We ran harmonic transition-state theory on optB88-vdW//rev-vdW-DF2 on CF₄* → CF₃* + F* on Ir(111) (remark: the same calculation in rev-vdW-DF2 missed its lab check on barriers) and found that its log10 of the forward rate constant in s⁻¹ (200 °C) is -7.4, its log10 of the forward rate constant in s⁻¹ (300 °C) is -3.8, its log10 of the forward rate constant in s⁻¹ (400 °C) is -1.3, its log10 of the backward rate constant in s⁻¹ (300 °C, per site at unit coverages) is -5.4 and its log10 of the reaction probability per collision from the gas (300 °C) is -16.7.